According to r²SCAN+U, a random alloy of Ni0.75Mg1.25GeO4 [Fd-3m] has an avg. NN spacing (Ni–O) of 2.07 Å and an avg. NN spacing (Mg–O) of 2.06 Å.
At the r2SCAN meta-GGA level, a randomly substituted solid solution of Cu2Hg0.5Mn0.5SiS4 [Pmn2_1, #31] shows an avg. NN spacing (Hg–S) of 2.56 Å and an avg. NN spacing (Mn–S) of 2.44 Å.
According to r²SCAN+U, a randomly substituted solid solution of Sr2V0.733Rh0.267O4 [I4/mmm, #139] has an avg. NN spacing (V–O) of 1.92 Å and an avg. NN spacing (Rh–O) of 2.02 Å.
At the r2SCAN meta-GGA level, a randomly substituted solid solution of (Ba0.65Sr0.35)2CuO3 [Immm, #71] shows an avg. NN spacing (Ba–O) of 2.73 Å and an avg. NN spacing (Sr–O) of 2.65 Å.